At the DFT (r2SCAN) level, Ti2NbZn (Fm-3m) shows a formation energy of -0.1 eV/atom. According to DFT (r2SCAN), Sn2GeSi5 (Pmm2, no. 25) has a formation energy of 0.1 eV/atom.